DFT results

Within r²SCAN, TiNiSi-type MnNiGe is found to have a ρ of 7.83 g cm⁻³, an energy above the convex hull of competing phases of 14 meV/atom, a cohesive energy per atom of 4.24 eV per atom and a D(E$_F$) of 0.45 per eV per atom. Within r²SCAN, antifluorite Rh$_2$As is found to have a ρ of 10.11 g cm⁻³, an energy above the convex hull of competing phases of -120 meV/atom, a cohesive energy per atom of 5.10 eV per atom and a D(E$_F$) of 0.34 per eV per atom.